DFT results

F6GeTl2 in Fm-3m, (110)-oriented surface, film thickness 12.0 Å by WC (remark: doubtful: it includes the strain energy of another functional's geometry) => surface energy 0.1 J/m²
CdSe4TeZn4 in Imm2, (010)-oriented surface, film thickness 6.2 Å by DFT (r2SCAN) => calculated minimum direct band gap 1.499 eV
zinc-blende BeS in F-43m, Sb substituting for S, 1 in 27 by PET-OMat-S (machine-learned potential) => substitution energy E_sub 4.7 eV
Ti4Ag3 in I4/mmm by EAM (force field) (remark: without LO-TO splitting) => maximum zone-center phonon frequency (no LO-TO splitting) 256 cm^-1
AgAu4Pd4 in I4/mmm, (100)-oriented surface, film thickness 4.2 Å by DFT (PBEsol) => surface energy 1.7 J/m²
BaPd2Sb2Zr in P-3m1 by DFT-LDA => calculated Eg 0.0 eV
BaSSe in Cmcm by optB86b-vdW => hole effective mass (harmonic mean over directions) 0.645 m₀
AsC2Hf4Se in P-6m2, (11-20)-oriented surface, film thickness 8.5 Å by hybrid DFT (HSE06) => DOS near EF (about ±0.2 eV) 0.344 states/eV per atom
TiMoB4 in P6/mmm, neutral Mo vacancy, 24-atom cell by DFT (PBEsol) => DOS near EF (about ±0.4 eV) 0.277 states/eV per atom
cotunnite HfO2, Lu_Hf, 1 of 8 replaced by SOGGA11 (remark: doubtful) => total magnetic moment per cell 0.020 μ_B, maximum atom-resolved spin moment 0.003 μ_B
HfMo2N2Ti in Imma by MACE-MPA-0 (machine-learned potential) => heat of formation -1.1 eV atom⁻¹
zircon-type HoO4V, (110)-oriented surface, film thickness 5.0 Å by DFT (PBEsol) => net spin moment 0.7 Bohr magnetons per atom
Co4NiCu in R3, Al substituting for Co (next to 6 Co, 3 Cu and 3 Ni), 1 in 16 by r2SCAN+rVV10 => DOS near EF (about ±0.4 eV) 0.787 states/eV per atom, spin polarization around the Fermi energy -64.18 %, maximum atom-resolved spin moment 1.937 μ_B
Ba2In in Pnma, (010) surface, 8.8 Å film by DFT-LDA => DOS near EF (about ±0.2 eV) 1.208 states/eV per atom
CdO6Zn5 in Pm, Al_Zn (site 4 of 5), 1 of 10 replaced by hybrid DFT (HSE06) => substitution energy E_sub -3.0 eV
NbRu4Y3 in P4/mmm, neutral Ru_Nb, simulation box of 32 atoms by DFT (r2SCAN) => mean outward relaxation of the nearest neighbours around the defect 0.034 angstrom, maximum displacement of a host atom from its unrelaxed position 0.137 angstrom
C3TaVW in P3m1 by SG4 => calculated Eg 0.0 eV
Mg2O8Sb2Sr in P-3 by DFT (r2SCAN) => electron effective mass 0.48 m₀
Cl4CuLi3 in R3m, neutral V_Cu, simulation box of 32 atoms by MS-B86bl => total magnetic moment per cell 1 μ_B, maximum atom-resolved spin moment 0.257 μ_B
double perovskite CoLa2MnO6 in P2_1/c, (010)-oriented surface, film thickness 10.8 Å by DFT (r2SCAN) => maximum atom-resolved spin moment 2.750 μ_B
CdMgSeTe in R3m, (11-20)-oriented surface, film thickness 8.8 Å by hybrid DFT (HSE06) => surface energy 0.3 J/m²
Au2InTm2 in P4/mbm, (100)-oriented surface, film thickness 3.9 Å by DFT (PBEsol) => net spin moment 0.5 Bohr magnetons per atom
FrLuS2 in P6_3/mmc, (11-20)-oriented surface, film thickness 4.0 Å by DFT (PBEsol) => calculated minimum direct band gap 2.827 eV
AsSe2, free-standing 2D crystal by DFT (r2SCAN) => electron affinity 4.1 eV
AgAuK2S2 in C2/m by DFT (PBEsol) (remark: without LO-TO splitting) => maximum zone-center phonon frequency (no LO-TO splitting) 336 cm^-1
Ru2Ta3W in P4/mmm, (101)-oriented surface, film thickness 6.0 Å by HISS => calculated Eg 0.0 eV
AgSc4Zn in P4/mmm, (110)-oriented surface, film thickness 9.2 Å by BLYP => work function 2.9 eV
HLuTe in P-6m2, (11-20)-oriented surface, film thickness 9.6 Å by HISS => calculated Eg 2.4 eV
AsCaPt in P-6m2 by hybrid DFT (HSE06) => DOS near EF (about ±0.4 eV) 0.344 states/eV per atom
Cu2InSn in Pmmn, (100)-oriented surface, film thickness 4.1 Å by hybrid DFT (HSE06) => work function 4.4 eV
FeCo2Ni2 in R-3m, (10-11) surface, 4.2 Å film by SevenNet-l3i5 (machine-learned potential) => surface energy 2.0 J/m²
Co in P6/mmm, (0001)-oriented surface, film thickness 10.4 Å by HISS (remark: doubtful: the cells may be in different spin or electronic states, so their differences needn't come from the stated change) => DOS near EF (about ±0.2 eV) 0.118 states/eV per atom, spin polarization around the Fermi energy 96.01 %, maximum atom-resolved spin moment 2.188 μ_B